{"formula": "gallium zinc oxide (amorphous, 1 Ga per 1 Zn)", "case": "Zn atom (bonded to 4 O; 3.74 Å from the defect) at an O vacancy holding one H (charge +1; as H on metal; the missing O was bonded to 1 Ga and 3 Zn; nearest metals Zn at 1.7 Å, Zn at 1.8 Å, Zn at 2.6 Å, Ga at 3.2 Å and Ga at 3.2 Å)", "xc": "r2SCAN meta-GGA", "remark": "not checked against measurements; a learned potential made the glass; includes a lasting rearrangement of the glass; without the cell's charged background, about 0.2 eV higher per unit of positive charge; with the core hole its sign may differ", "initial-state chemical shift of the Zn 1s binding energy from its mean in the defect-free film [eV]": 0.30, "initial-state Zn 1s core-level binding energy shift relative to the same atom in the defect-free structure [eV]": 0.12}
{"formula": "EtCOOH adsorbed on bare Ru(0001)", "case": "coverage 0.99 per nm², intact", "xc": "r²SCAN+rVV10", "remark": "this method missed its lab check", "adsorption energy, negative when adsorption is favourable [eV]": -1.17}
{"formula": "RP-type layered perovskite Ca2ZrO4", "case": "(001) film at 0% biaxial strain, space group Pbca, the ideal Ruddlesden-Popper cell's axes a ≤ b, single domain at 0 K and fixed strain", "xc": "DFT (PBEsol)", "remark": "not checked against measurements", "cross-plane relative permittivity εr from the D–E chord between ±1 MV/cm": 15.4, "induced OOP polarization at a bias field of 1 MV/cm [μC/cm2]": 1.27, "ESD (1 MV/cm, field normal to film) [J/cm³]": 0.63}
{"formula": "low-density amorphous SiO2", "case": "one CO molecule", "xc": "rev-vdW-DF2 on r²SCAN+rVV10 geometries", "remark": "not checked against measurements; the glass is a bond-switching model", "ΔE_sol (free gas → lowest-energy site, negative if exothermic, median over 5 cells) [eV]": -0.27}
{"formula": "Lu3Os", "sg": "Pnma", "case": "r2SCAN structure, axes c < a < b", "xc": "r²SCAN+SOC + Boltzmann transport with a constant mean free path", "remark": "the same calculation in r2SCAN missed its lab check", "ordinary low-field Hall coefficient RH for B ∥ a at 295 K (negative for electrons) [×10⁻¹⁰ m³/C]": -4.25, "ordinary RH (B ∥ b, B → 0, 295 K) [×10⁻¹⁰ m³/C]": -18.1, "normal Hall coefficient at 295 K in a weak magnetic field parallel to c (negative for n-type conduction) [×10⁻¹⁰ m³/C]": -4.22, "ordinary ⟨RH⟩ (295 K, B → 0, orientation average) [×10⁻¹⁰ m³/C]": -8.87}
{"formula": "OH⁻-mediated Si–O bond scission in the SiO2 model cluster Si(OH)F2-OSi(OH)3 in water", "case": "3 further explicit waters, etchant at 1 mol/L, associative path", "xc": "ωB97M-V/SMD//B3LYP-D4", "remark": "this method missed its lab check", "relative electronic energy of the pre-reactive complex (separated reactants set to zero) [kJ/mol]": -139.3, "E_elec rel. to isolated reactants (TS1, Si-O formation/H transfer) [kJ/mol]": -104.9, "Eel(adduct intermediate) − Eel(separated reactants) [kJ/mol]": -163.9, "Eel(TS2, Si–O cleavage) − Eel(separated reactants) [kJ/mol]": -89.9, "electronic energy of the post-reactive complex measured from the reactants at infinite separation [kJ/mol]": -151.6}
{"formula": "gaseous In(acnac)3", "case": "acnac: 4-methylamino-3-penten-2-onato", "xc": "PBE0-D3(BJ)", "shortest centre–ligand In–N bond length [Å]": 2.206, "longest center-to-ligand In-N distance [Å]": 2.231, "shortest centre–ligand In–O bond length [Å]": 2.147, "longest center-to-ligand In-O distance [Å]": 2.181, "central In atomic charge from intrinsic atomic orbitals [e]": 1.20, "Bader charge of the central In atom [e]": 1.96}
{"formula": "clean C54-TiSi2(001) slab", "case": "Si atom (in SiH2; bonded to 2 H, and to 2 Si and Ti of the surface) of reacted SiH2Cl2 (split into SiH2 (on Si and Ti) and 2 × Cl (on Ti)), coverage 0.64 per nm²", "xc": "r²SCAN+rVV10", "remark": "the thin slab distorts; the surface is metastable, as it has a lower form; other products may be lower", "shortest Si–H bond length [Å]": 1.48, "maximum Si–H bond length [Å]": 1.62, "length of the Si–Si bond to the surface [Å]": 2.31, "Si–Ti(surf) bond length [Å]": 2.66, "vertical position with respect to the top non-H surface atom prior to adsorption [Å]": 1.8}
{"formula": "Cs/1H-WS2 free-standing monolayer with a four-S vacancy cluster made of two adjacent empty columns (one Cs atom)", "case": "where it lands", "xc": "r²SCAN+rVV10", "remark": "this method missed its lab check", "out-of-plane distance from the centre plane of the sheet [Å]": 3.72}
{"formula": "AlN(0001) surface with 3/4 of the topmost Al atoms terminated by NH2 and the remaining 1/4 by NH3", "case": "O atom (in C5HF6O2, which has no bond to the surface; bonded to C; accepting an H bond from N; one of 2 alike) of reacted hexafluoroacetylacetone (enol) (split into C5HF6O2 (with no bond to the surface) and H (on N)), coverage 1.00 per nm²", "xc": "PBEsol ΔSCF on r²SCAN+rVV10 geometries", "remark": "its lab check passed, but had no case like this; the slab has an unscreened polarization field; the slab's own field lowers the top's lines by roughly 0.55 eV against the substrate's; other products may be lower", "O 1s core-electron binding energy (CEBE) from the adsorbate-free substrate's vacuum level on a scale anchored to one measured line [eV]": 535.01}
{"formula": "H-covered Si(110) surface, apart from the reacting sites", "case": "reaction SiH2Cl2(g) → SiHCl2* + H* (dissociative adsorption) at two bonded surface atoms (bare Ge and bare Ge), 1.25 nm² cell", "xc": "transition-state theory on HSE06-D3(BJ)//r²SCAN+rVV10 with a ωB97M-V cluster correction", "remark": "r2SCAN+rVV10 missed its lab check on barriers", "log10 of the rate coefficient in s⁻¹ for crossing the barrier out of the adsorbed state at 800 °C": 7.9, "log10 of the rate coefficient in s⁻¹ for crossing the barrier out of the adsorbed state at 1000 °C": 8.5}
{"formula": "interstitial H at the Σ3 (111)[1-10] symmetric tilt grain boundary in CsCl-type RuAl", "case": "one solute atom per 0.62 nm²", "xc": "r2SCAN meta-GGA", "remark": "not checked against measurements; the fracture surfaces are metastable", "ΔW_sep per solute atom (Rice-Wang), solute at the most stable site of either fracture surface, negative for embrittlement [eV]": -1.17, "W_sep(segregated) − W_sep(clean), solute at the lowest-energy site on either fracture surface [J m⁻²]": -0.30, "solute segregation energy to the free surface of RuAl, interstitial bulk reference, most favourable site on either fracture surface (negative favours segregation) [eV]": -1.21}